MoTiSe4 in Cm, neutral Mo on the Ti site, 36-atom supercell
functional: r2SCAN+D3(BJ)
density of states within about 0.4 eV of the Fermi level: 0.494 states/eV per atom

Ru5La2Si4 in Fmmm
functional: OFR2
density of states within about 0.4 eV of the Fermi level: 0.353 states/eV per atom

NbPtCu3Ni in R3m
functional: LDA
remark: doubtful: the average over energy may be far from the value at the Fermi level itself, and can even change the other way
density of states within about 0.4 eV of the Fermi level: 0.524 states/eV per atom

Ti3Cu4Si2 in P-62m, neutral Ti-on-Cu antisite (12-fold site), 27-atom cell
functional: r2SCAN
density of states within about 0.4 eV of the Fermi level: 0.575 states/eV per atom

SnIn2YSe4 in P2/m, neutral Sn on the In site (site 1 of 2), 32-atom supercell
functional: PBEsol
density of states within about 0.4 eV of the Fermi level: 0.276 states/eV per atom

spinel VMg2O4, Si atom occupying a Mg lattice site, 1 out of 8
functional: PBEsol
density of states within about 0.4 eV of the Fermi level: 0.348 states/eV per atom
spin polarisation near the Fermi level: 99.99 %
net spin moment of the cell: 6 μB
largest spin moment on one atom: 1.288 μB

1T-HfTe2 in P-3m1, Pb substituting for Hf, 1 in 9
functional: LDA
density of states within about 0.4 eV of the Fermi level: 0.345 states/eV per atom

Mn6BGe2 in P31m, neutral Ge-site vacancy, 27-atom supercell
functional: HSE06
density of states within about 0.4 eV of the Fermi level: 0.336 states/eV per atom
spin polarisation near the Fermi level: -49.35 %
net spin moment of the cell: 63.13 μB
largest spin moment on one atom: 3.929 μB

Ca2Pd3AuSi4 in P-4m2, In substituting for Au, 1 in 4
functional: rVV10
density of states within about 0.4 eV of the Fermi level: 0.455 states/eV per atom

CuSbAs2 in I-42d, Sn substituting for Sb, 1 in 8
functional: r2SCAN
density of states within about 0.4 eV of the Fermi level: 0.177 states/eV per atom

Sc6InGa in P4/mmm, Ta substituting for Sc (next to 4 In and 8 Sc), 1 in 24
functional: HSE06
density of states within about 0.4 eV of the Fermi level: 1.056 states/eV per atom

MoW6Ta5 in Immm, neutral Ta on the W site (next to 1 Mo and 7 Ta), 24-atom supercell
functional: HSE03
density of states within about 0.4 eV of the Fermi level: 0.592 states/eV per atom

WNbTa2S8 in P3m1, Se atom occupying a S lattice site (site 4 of 8), 1 out of 32
functional: HSE06
remark: doubtful: the cells may differ in a second way, such as a distortion that only some of them made, so their differences needn't come from the stated change
density of states within about 0.4 eV of the Fermi level: 0.376 states/eV per atom

Sr2CuO3 in Immm
functional: BEEF-vdW
density of states within about 0.4 eV of the Fermi level: 0.128 states/eV per atom

Pd6HfSc in P6_3/mmc, neutral Sc on the Pd site (site 2 of 2), 32-atom supercell
functional: PBEsol
density of states within about 0.4 eV of the Fermi level: 0.329 states/eV per atom

Al4CuNi3 in Im-3m
functional: LDA
density of states within about 0.4 eV of the Fermi level: 0.344 states/eV per atom